DFT results

bare Cu(111), ordered monolayer of the thiol C11H22S (R-SH → RS* + ½ H2, R = undec-10-enyl), 3.64 molecules per nm², 1 per cell by rev-vdW-DF2 (remark: not checked against measurements) → surface work function prior to functionalisation 5.07 eV
pristine (110) facet of W, ordered monolayer of the carboxylic acid C13H26O2 (R-COOH → RCOO* + ½ H2, R = dodecyl), molecules packed at 3.54 per nm², 1 to a cell by r2SCAN+rVV10 on rev-vdW-DF2 geometries (remark: not checked against measurements) → surface work function prior to functionalisation 5.02 eV
pristine (110) facet of Mo, ordered monolayer of the carboxylic acid C13H23F3O2 (R-COOH → RCOO* + ½ H2, R = 12,12,12-trifluorododecyl), molecules packed at 4.77 per nm², 1 to a cell by r2SCAN+rVV10 on rev-vdW-DF2 geometries (remark: not checked against measurements) → surface work function prior to functionalisation 4.76 eV